hydroxylated monoclinic HfO2(001) surface with a bridging OH density of 7.6 nm⁻², reaction O-Hf(C5H5)(NMe2)2* + H2O → O-Hf(C5H5)(NMe2)(OH)* + HNMe2 (co-reactant's ligand exchange; following O-H* + HfCp(NMe2)3 → O-Hf(C5H5)(NMe2)2* + HNMe2; the grafted Hf is bonded to two O and one OH of the surface), 1.06 nm² surface cell by ωB97M-V//r2SCAN+rVV10 (remark: not checked against measurements) → reactant adsorption energy (negative if bound) -0.95 eV, energy change on going from the separated reactants to the separated products -0.38 eV, reaction energy ΔE, separated reactants → separated products, at the most favorable site found -1.20 eV, pre-desorption reaction energy, from separated reactants to adsorbed products -1.29 eV, E_des (product) 0.91 eV
single gas-phase pair of neutral Al and Pb atoms, lowest state found, E(AB) − E(A) − E(B) by scalar-relativistic MP2 (remark: not checked against measurements; lacks spin-orbit coupling, which matters here) → pair interaction energy at an interatomic distance of 1.6 Å 11.31 eV, pair interaction energy at an interatomic distance of 1.8 Å 4.492 eV, pair interaction energy at an interatomic distance of 2 Å 0.967 eV, pair interaction energy at an interatomic distance of 2.2 Å -0.887 eV, pair interaction energy at an interatomic distance of 2.4 Å -1.766 eV